Calculated properties

compound & case & functional & remark & result \\
\hline
hydroxylated wurtzite ZnO(0001), with 5.6 bridging OH per nm² & reaction [C6H6N]* + Ru(EtCp)2 → EtCp* + [C6H6N]Ru(EtCp) (Ru(EtCp)2 = bis(ethylcyclopentadienyl)ruthenium) at a full inhibitor layer of aniline (bound by aniline + OH* → C6H6N* + H2O; 4.9 per nm²), 1.44 nm² cell, gas at 10 Pa & transition-state theory on r2SCAN+rVV10 & not checked against measurements; a surface atom is drawn up, over an unknown barrier; from a constrained structure, not a true saddle; the polar slab has an unscreened field; with estimated vibrations & Arrhenius activation energy referenced to the adsorbed state at 250 °C 5.84 eV; log10(ν / s⁻¹) of the reaction out of the adsorbed state at 250 °C 13.6; lg(k/s⁻¹) for the reaction starting from the adsorbed state, 250 °C -42.6; log10 γ (γ = reaction probability per collision) at 250 °C -54.4 \\
amorphous Al$_{2}$O$_{3}$ surface with an OH density of 7.2 nm⁻² & reaction O-H* + AsH3 → O-AsH2* + H2 (with that O pulled off the surface in the product's settled form, so that the unit has no bond to the surface), 1.11 nm² slab cell, gas phase at 10 Pa & transition-state theory on HSE06-D3(BJ)//r2SCAN+rVV10 & r2SCAN+rVV10 missed its lab check on sticking probabilities; a lower path may exist; one patch of a glass that a learned potential made; the slab has a lower form & Arrhenius activation energy referenced to the adsorbed state at 250 °C 1.92 eV; lg(k/s⁻¹) for the reaction starting from the adsorbed state, 250 °C -7.4; log10 γ (γ = reaction probability per collision) at 250 °C -18.9 \\
Ge(100) (2×1) reconstructed surface with every dimer atom capped by one H & reaction Ge-H* + aniline → Ge-NHPh* + H2, 1.28 nm² slab cell, gas phase at 10 Pa & transition-state theory on r2SCAN+rVV10 & this method missed its lab check on sticking probabilities; a lower path may exist; with estimated vibrations & Arrhenius activation energy referenced to the adsorbed state at 250 °C 1.94 eV; log10(ν / s⁻¹) of the reaction out of the adsorbed state at 250 °C 11.4; lg(k/s⁻¹) for the reaction starting from the adsorbed state, 250 °C -7.3; log10 of the rate constant of the reverse reaction in s⁻¹ at 250 °C -2.9; log10 γ (γ = reaction probability per collision) at 250 °C -20.7 \\
amorphous HfO$_{2}$ surface with an OH density of 6.7 nm⁻² & reaction C2H5S* + H2O → EtSH + OH* at a full inhibitor layer of ethanethiol (bound by EtSH + OH* → C2H5S* + H2O; 3.3 per nm²), 1.19 nm² slab cell, gas phase at 10 Pa & transition-state theory on r2SCAN+rVV10 & this method missed its lab check on layers' densities and losses; one patch of a glass that a learned potential made; the reference surface relaxed to a lower form; the saddle may be that of another motion & Arrhenius activation energy referenced to the adsorbed state at 250 °C 0.60 eV; log10(ν / s⁻¹) of the reaction out of the adsorbed state at 250 °C 11.5; lg(k/s⁻¹) for the reaction starting from the adsorbed state, 250 °C 5.6; log10 of the rate constant of the reverse reaction in s⁻¹ at 250 °C 6.2; log10 γ (γ = reaction probability per collision) at 250 °C -4.4 \\
pristine Ru(0001) & reaction Hf(MeCp)2Me2 → C14H19Hf* + H* (by C-H scission; Hf(MeCp)2Me2 = dimethylbis(methylcyclopentadienyl)hafnium) at a full inhibitor layer of aniline (bound by aniline → C6H6N* + ½ H2; 1.9 per nm²), 1.57 nm² slab cell, gas phase at 10 Pa & transition-state theory on rev-vdW-DF2//r2SCAN+rVV10 & not checked against measurements; with estimated vibrations & Arrhenius activation energy referenced to the adsorbed state at 250 °C 0.10 eV; lg(k/s⁻¹) for the reaction starting from the adsorbed state, 250 °C 10.3; log10 of the rate constant of the reverse reaction in s⁻¹ at 250 °C 6.6; log10 γ (γ = reaction probability per collision) at 250 °C -1.2 \\
amorphous SiO2 with 4.1 OH per nm², carrying the product of O-H* + Ru(acac)2(CO)2 → O-Ru(acac)(CO)2* + Hacac & reaction Ru(acac)(CO)2* + H2 → RuH(CO)2* + Hacac, 1.45 nm² slab cell, gas phase at 10 Pa & transition-state theory on HSE06-D3(BJ)//r2SCAN+rVV10 & not checked against measurements; one patch of a glass that a learned potential made; the precursor's own reaction is doubtful; the slab has a lower form & Arrhenius activation energy referenced to the adsorbed state at 250 °C 0.78 eV; lg(k/s⁻¹) for the reaction starting from the adsorbed state, 250 °C 4.7; log10 of the rate constant of the reverse reaction in s⁻¹ at 250 °C 1.7; E$_{A}$ (Arrhenius) for volatile product desorption at 250 °C 1.59 eV; log10 k in s⁻¹ for the product desorption step at 250 °C 3.0; log10 γ (γ = reaction probability per collision) at 250 °C -5.3 \\
amorphous WO$_{3}$, OH coverage 4.1 nm⁻² (native WOx model) & reaction Ru(chd)(CO)3 → Ru(chd)(CO)2* + CO (Ru(chd)(CO)3 = tricarbonyl(1,3-cyclohexadiene)ruthenium), 1.46 nm² slab cell, gas phase at 10 Pa & transition-state theory on optB88-vdW//r2SCAN+rVV10 & r2SCAN+rVV10 missed its lab check on sticking probabilities; a lower path may exist; one patch of a glass that a learned potential made & Arrhenius activation energy referenced to the adsorbed state at 250 °C 1.58 eV; lg(k/s⁻¹) for the reaction starting from the adsorbed state, 250 °C -1.1; log10 of the rate constant of the reverse reaction in s⁻¹ at 250 °C 7.5; log10 γ (γ = reaction probability per collision) at 250 °C -11.4 \\
bare Cu(110) & reaction HfCl4 → HfCl3* + Cl* at a full inhibitor layer of aniline (bound by aniline → C6H6N* + ½ H2; 3.7 per nm²), 1.08 nm² cell, gas at 10 Pa & transition-state theory on r2SCAN+rVV10 & not checked against measurements; from a constrained structure, not a true saddle; the inhibitors move aside, over an unknown barrier; with estimated vibrations & Arrhenius activation energy referenced to the adsorbed state at 250 °C 0.85 eV; log10(ν / s⁻¹) of the reaction out of the adsorbed state at 250 °C 13.1; lg(k/s⁻¹) for the reaction starting from the adsorbed state, 250 °C 4.9; log10 of the rate constant of the reverse reaction in s⁻¹ at 250 °C 5.2; log10 of the forward turnover frequency in s⁻¹ at 250 °C, neglecting the reverse reaction -2.3 \\
bare cubic TaN(100), distorted & reaction Ru(dmbd)(CO)3 → C9H9O3Ru* + H* (by C-H scission, on the surface's metal atoms; Ru(dmbd)(CO)3 = tricarbonyl(2,3-dimethylbutadiene)ruthenium), 1.54 nm² cell, gas at 10 Pa & transition-state theory on optB88-vdW//r2SCAN+rVV10 & r2SCAN+rVV10 missed its lab check on sticking probabilities; a structure isn't fully relaxed; includes a rearrangement of the surface; its electronic state is in doubt; other bonds change too; the adsorbed molecule has a nearly broken bond; the ideal slab's distortion is peculiar to this cell; with estimated vibrations & Arrhenius activation energy referenced to the adsorbed state at 250 °C 1.01 eV; lg(k/s⁻¹) for the reaction starting from the adsorbed state, 250 °C 3.9 \\
pristine W(110) & reaction HfCp(NMe2)3 → C11H22HfN3* + H* (by C-H scission; HfCp(NMe2)3 = (cyclopentadienyl)tris(dimethylamido)hafnium) at a full inhibitor layer of butanethiol (bound by BuSH → C4H9S* + ½ H2; 6.1 per nm²), 1.48 nm² slab cell, gas phase at 10 Pa & transition-state theory on r2SCAN+rVV10 & not checked against measurements; from a constrained structure, not a true saddle; with estimated vibrations & Arrhenius activation energy referenced to the adsorbed state at 250 °C 8.58 eV; log10(ν / s⁻¹) of the reaction out of the adsorbed state at 250 °C 8.2; lg(k/s⁻¹) for the reaction starting from the adsorbed state, 250 °C -74.4; log10 γ (γ = reaction probability per collision) at 250 °C -89.5 \\
β-Si$_{3}$N$_{4}$(0001) surface terminated with 6.0 Si-H and 6.0 NH groups per nm² & reaction Si-H* + MoCl5 → Si-Cl* + MoHCl4, 1.50 nm² slab cell, gas phase at 10 Pa & transition-state theory on rev-vdW-DF2//r2SCAN+rVV10 & this method missed its lab check on sticking probabilities; includes a rearrangement of the surface; the adsorbed molecule has a nearly broken bond; with estimated vibrations & Arrhenius activation energy referenced to the adsorbed state at 250 °C 0.71 eV; lg(k/s⁻¹) for the reaction starting from the adsorbed state, 250 °C 5.3 \\
Si(100)-(2×1), with one Cl on each dimer atom & reaction Ru(PhEt)(Et-chd) → Ru(PhEt)* + Et-chd (Ru(PhEt)(Et-chd) = (1-ethyl-1,4-cyclohexadiene)(ethylbenzene)ruthenium), 1.18 nm² cell, gas at 10 Pa & transition-state theory on HSE06-D3(BJ)//r2SCAN+rVV10 & r2SCAN+rVV10 missed its lab check on sticking probabilities; a lower path may exist; a spin crossing wasn't calculated; an electron probably moves on adsorption; crowded by its periodic images; its electronic state is in doubt & Arrhenius activation energy referenced to the adsorbed state at 250 °C 1.70 eV; lg(k/s⁻¹) for the reaction starting from the adsorbed state, 250 °C -2.5 \\
TiN(111), with a full layer of NH in the places of the next N & reaction Mo(CO)6 → Mo(CO)5* + CO, 0.93 nm² cell, gas at 10 Pa & transition-state theory on r2SCAN+rVV10 & this method missed its lab check on sticking probabilities; a lower path may exist & Arrhenius activation energy referenced to the adsorbed state at 250 °C 1.27 eV; log10(ν / s⁻¹) of the reaction out of the adsorbed state at 250 °C 13.6; lg(k/s⁻¹) for the reaction starting from the adsorbed state, 250 °C 1.3; log10 of the rate constant of the reverse reaction in s⁻¹ at 250 °C 7.9; log10 γ (γ = reaction probability per collision) at 250 °C -11.6 \\
pristine Pt(111) & reaction Ru(tmm)(CO)3 → C7H5O3Ru* + H* (by C-H scission; Ru(tmm)(CO)3 = tricarbonyl(trimethylenemethane)ruthenium) at a full inhibitor layer of pyridine (bound by pyridine → C5H4N* + ½ H2; 4.2 per nm²), 1.67 nm² slab cell, gas phase at 10 Pa & transition-state theory on rev-vdW-DF2//r2SCAN+rVV10 & not checked against measurements; the inhibitors move aside, over an unknown barrier; with estimated vibrations & Arrhenius activation energy referenced to the adsorbed state at 250 °C 1.93 eV; lg(k/s⁻¹) for the reaction starting from the adsorbed state, 250 °C -6.8; log10 of the rate constant of the reverse reaction in s⁻¹ at 250 °C 7.1; log10 γ (γ = reaction probability per collision) at 250 °C -21.3 \\
hydroxylated monoclinic ZrO2(-111), with 4.5 bridging OH per nm², carrying the product of Ru(C6H6)(chd) → Ru(C6H6)* + chd & reaction Ru(C6H6)* + H2 → Ru(H2)* + C6H6 (with the co-reactant's H-H bond parted), 1.33 nm² cell, gas at 10 Pa & transition-state theory on r2SCAN+rVV10 & not checked against measurements; a lower path may exist & Arrhenius activation energy referenced to the adsorbed state at 250 °C 0.67 eV; log10(ν / s⁻¹) of the reaction out of the adsorbed state at 250 °C 11.9; lg(k/s⁻¹) for the reaction starting from the adsorbed state, 250 °C 5.5; log10 γ (γ = reaction probability per collision) at 250 °C -12.6 \\
bare Mo(110) & reaction InCp → C5H4In* + H* (by C-H scission; InCp = (cyclopentadienyl)indium) at a full inhibitor layer of (dimethylamino)trimethylsilane (bound by SiMe3(NMe2) → SiC5H14N* + ½ H2; 2.0 per nm²), 1.54 nm² cell, gas at 10 Pa & transition-state theory on rev-vdW-DF2//r2SCAN+rVV10 & not checked against measurements; a higher saddle may lie on the way; from a constrained structure, not a true saddle; the inhibitors move aside, over an unknown barrier; the top may be a constrained point on the way into the layer; with estimated vibrations & Arrhenius activation energy referenced to the adsorbed state at 250 °C 0.51 eV; lg(k/s⁻¹) for the reaction starting from the adsorbed state, 250 °C 7.1; log10 of the rate constant of the reverse reaction in s⁻¹ at 250 °C -4.6; log10 γ (γ = reaction probability per collision) at 250 °C -6.6 \\